DFT results

Calculations on a C-on-N substitution in Al7BN8 in Cm (ordered alloy, Wyckoff position 2a, neighbors: 1 B + 3 Al, mean distance 1.83 Å) with DFT (r2SCAN) yield a shortest C–N bond length, q = +5 of 1.17 Å and an off-center displacement of C (charge state +5) of 2.52 Å.